DFT results

When an Os dopant on an Al site in sapphire (aluminum oxide) (charge 0, spin 1/2, about C3 symmetry, nucleus: O with 3 Al at 1.82 to 1.96 Å and 1 Os at 2.02 Å, 2.02 Å from the atom with the most spin, mean of 3 alike) is calculated with HSE06, the ¹⁷O principal hyperfine coupling constant (smallest in magnitude) is 1.94 MHz, the ¹⁷O A-tensor eigenvalue of intermediate magnitude is 3.44 MHz, the largest-magnitude principal value of the ¹⁷O hyperfine tensor is -13.1 MHz and the core-polarisation term of the isotropic ¹⁷O HFCC is 2.81 MHz.

When the Ta-Mg pair (Ta$_{Hf}$–Mg$_{Hf}$) in HZO (space group Pc) (polar orthorhombic phase, Hf and Zr in alternate (001) planes, charge 0, spin 1/2, about C1 symmetry, nucleus: O with 2 Hf at 2.02 to 2.21 Å and 1 Zr at 2.17 Å, 2.62 Å from the atom with the most spin) is calculated with HSE06, the ¹⁷O principal hyperfine coupling constant (smallest in magnitude) is -0.95 MHz, the ¹⁷O A-tensor eigenvalue of intermediate magnitude is -1.13 MHz, the largest-magnitude principal value of the ¹⁷O hyperfine tensor is -33.7 MHz and the core-polarisation term of the isotropic ¹⁷O HFCC is 9.07 MHz.

When a vanadium dopant on a Hf site in monoclinic hafnia (space group P2$_1$/c) (charge -1, spin 1, about C1 symmetry, nucleus: O with 2 Hf at 2.02 to 2.08 Å and 1 V at 2.05 Å, 2.05 Å from the atom with the most spin) is calculated with HSE06, the ¹⁷O principal hyperfine coupling constant (smallest in magnitude) is 0.78 MHz, the ¹⁷O A-tensor eigenvalue of intermediate magnitude is 3.74 MHz, the largest-magnitude principal value of the ¹⁷O hyperfine tensor is 6.35 MHz and the core-polarisation term of the isotropic ¹⁷O HFCC is 0.54 MHz.

When the N-Li pair (N$_{O}$–Li$_{Mg}$) in rock-salt magnesia (charge 0, spin 1, about C2v symmetry, nucleus: O with 6 Mg at 2.09 to 2.11 Å, 3.01 Å from the atom with the most spin, mean of 2 alike) is calculated with HSE06, the ¹⁷O principal hyperfine coupling constant (smallest in magnitude) is 1.03 MHz, the ¹⁷O A-tensor eigenvalue of intermediate magnitude is 1.45 MHz, the largest-magnitude principal value of the ¹⁷O hyperfine tensor is 1.48 MHz and the core-polarisation term of the isotropic ¹⁷O HFCC is -0.17 MHz.

We ran HSE06 on the H-Ti pair (H$_{i}$–Ti$_{Hf}$) in hafnon (hafnium orthosilicate) (charge 0, spin 1/2, about C1 symmetry, nucleus: O with 1 Si at 1.62 Å, 1 Ti at 2.14 Å and 1 Hf at 2.23 Å, 2.14 Å from the atom with the most spin) and found that its ¹⁷O principal hyperfine coupling constant (smallest in magnitude) is 0.48 MHz, its ¹⁷O A-tensor eigenvalue of intermediate magnitude is 5.32 MHz, its largest-magnitude principal value of the ¹⁷O hyperfine tensor is 6.12 MHz and its core-polarisation term of the isotropic ¹⁷O HFCC is 0.66 MHz.

We ran HSE06 on F on O's site next to Nb on Zr's site in monoclinic ZrO2 (space group P21/c) (charge 0, spin 1, on the O site with 3 Zr at a mean 2.09 Å, about C1 symmetry, nucleus: O with 2 Zr at 2.04 to 2.07 Å and 1 Nb at 2.13 Å, 2.13 Å from the atom with the most spin) and found that its ¹⁷O principal hyperfine coupling constant (smallest in magnitude) is -1.07 MHz, its ¹⁷O A-tensor eigenvalue of intermediate magnitude is 1.33 MHz, its largest-magnitude principal value of the ¹⁷O hyperfine tensor is 3.07 MHz and its core-polarisation term of the isotropic ¹⁷O HFCC is 0.33 MHz.